r²SCAN+rVV10 predicts that the band of the rock of CH3 bonded to Si (the highest in wavenumber of 3 such; one mode per cell) at the reacting site after the step O-H* + HfCl4 → O-HfCl3* + HCl on α-cristobalite SiO₂(101) surface with 2.4 trimethylsiloxy and 2.4 OH groups per nm² (1.6 nm² supercell) (remark: not checked against measurements; one of several forms of this termination; the product may have lower forms) has an IR intensity per cell with the field normal to the surface of 13 km/mol.